Calculated properties

When Ni5Fe [P-6m2, hexagonal] is calculated with HSE, the net magnetic moment is 1.2 μB/atom.
When SnMn4Sr4Ge3 [I4mm, tetragonal] is calculated with GGA-PBEsol (remark: not the ground state), the net magnetic moment is 1.2 μB/atom.
We ran HSE on AlTi4Mg3 [P4/mmm, tetragonal] (at the lattice parameters of Mg3Sc4Al) and found that its net magnetic moment is 0.7 μB/atom.
We ran r²SCAN on RuLaBaO4 [I4mm, tetragonal] and found that its net magnetic moment is 0.1 μB/atom.
We ran r²SCAN on CoLi2Ba2O2Se2 [I4/mmm, tetragonal] (remark: doubtful: the cell isn't fully relaxed) and found that its net magnetic moment is 0.3 μB/atom.
We ran r2SCAN+rVV10 on Fe2MnCrZr2 [C2/m, monoclinic] (remark: doubtful) and found that its net magnetic moment is 0.7 μB/atom.
We ran GGA-PBEsol on Mn3Si2Al [Cmmm, orthorhombic] (at the lattice parameters of Mn3Ga2Al) and found that its net magnetic moment is 1.0 μB/atom.
When PdCo2Mn [P4mm, tetragonal] is calculated with GGA-PBEsol, the net magnetic moment is 1.8 μB/atom.
We ran HSE on Ir2SmGe2 [I4/mmm, tetragonal] and found that its net magnetic moment is 1.2 μB/atom.
We ran BLYP on NiFeSi2 [P4/mmm, tetragonal] and found that its net magnetic moment is 0.3 μB/atom.
We ran v2-sregTM on Pt3Ni3Cr2 [Fmmm, orthorhombic] and found that its net magnetic moment is 0.6 μB/atom.
We ran r²SCAN on LaCoZnGa2 [I-4m2] and found that its net magnetic moment is 0.3 μB/atom.